α-cristobalite SiO<sub>2</sub>(101) with 4.9 single Si-OH groups per nm², reaction O-H* + HfCp2Cl2 → O-Hf(C5H5)2Cl* + HCl (first ligand exchange), 1.63 nm² supercell; RPBE//r²SCAN+rVV10 (remark: not checked against measurements); adsorption energy before reaction (negative if bound) 0.11 eV; reaction energy (from the separated reactants to the separated products) 0.70 eV; reaction energy (from the separated reactants to the separated products, at the best site found) 0.41 eV; reaction energy (from the separated reactants to the adsorbed products, before desorption) 0.57 eV; desorption energy of the gaseous product 0.13 eV
otherwise H-terminated Si(001)-(2×1), reaction SiH2Br2(g) → SiH2Br* + Br* (dissociative adsorption) at the two atoms of one dimer (bare Si and bare Si), cell area 2.36 nm²; r²SCAN+rVV10 (remark: not checked against measurements); adsorption energy before reaction (negative if bound) -0.50 eV; reaction energy (from the separated reactants to the product) -2.60 eV